First-principles data

When O-deficient site (V_O) with added N close to the a-HfO<sub>2</sub>/a-In<sub>2</sub>O<sub>3</sub> interface (0.0 Å into the amorphous HfO2 from interface 1) is calculated with HSE (remark: one site in one model; a lower structure may be missing; includes a wider rearrangement of the stack; not checked against measurements), the energy required to remove the N atom to a free neutral atom at fixed defect charge +2 is 2.32 eV, the binding energy with respect to atomic N (positive = exothermic binding) at E<sub>F</sub> = E<sub>V</sub> of amorphous In<sub>2</sub>O<sub>3</sub> is 5.74 eV and the E<sub>bind</sub> of N (isolated-atom reference, positive = stable against loss of the atom), E<sub>F</sub> at mid-gap of amorphous In<sub>2</sub>O<sub>3</sub> is 3.71 eV.

We ran HISS on O-deficient site (V_O) with added N close to the a-HfO<sub>2</sub>/a-In<sub>3</sub>GaZn<sub>2</sub>O<sub>8</sub> interface (0.1 Å into the amorphous HfO2 from interface 1) (remark: one site in one model; a lower structure may be missing; includes a wider rearrangement of the stack; not checked against measurements) and found that its binding energy with respect to atomic N (positive = exothermic binding) at E<sub>F</sub> = E<sub>V</sub> of amorphous In<sub>3</sub>GaZn<sub>2</sub>O<sub>8</sub> is 5.67 eV and its E<sub>bind</sub> of N (isolated-atom reference, positive = stable against loss of the atom), E<sub>F</sub> at mid-gap of amorphous In<sub>3</sub>GaZn<sub>2</sub>O<sub>8</sub> is 2.49 eV.

We ran HISS on O-deficient site (V_O) with added N close to the a-Al<sub>2</sub>O<sub>3</sub>/a-InGa<sub>3</sub>Zn<sub>2</sub>O<sub>8</sub> interface (0.8 Å into the amorphous InGa3Zn2O8 from interface 2) (remark: one site in one model; a lower structure may be missing; includes a wider rearrangement of the stack; not checked against measurements) and found that its energy required to remove the N atom to a free neutral atom at fixed defect charge +2 is 0.86 eV, its binding energy with respect to atomic N (positive = exothermic binding) at E<sub>F</sub> = E<sub>V</sub> of amorphous InGa<sub>3</sub>Zn<sub>2</sub>O<sub>8</sub> is 4.89 eV and its E<sub>bind</sub> of N (isolated-atom reference, positive = stable against loss of the atom), E<sub>F</sub> at mid-gap of amorphous InGa<sub>3</sub>Zn<sub>2</sub>O<sub>8</sub> is 1.26 eV.

We ran r²SCAN on O-deficient site (V_O) with added N close to the a-SiO<sub>2</sub>/a-InGaZnO<sub>4</sub> interface (2.2 Å into the amorphous InGaZnO4 from interface 1) (remark: one site in one model; a lower structure may be missing; includes a wider rearrangement of the stack; not checked against measurements) and found that its energy required to remove the N atom to a free neutral atom at fixed defect charge +2 is 2.67 eV and its E<sub>bind</sub> of N (isolated-atom reference, positive = stable against loss of the atom), E<sub>F</sub> at mid-gap of amorphous InGaZnO<sub>4</sub> is 2.67 eV.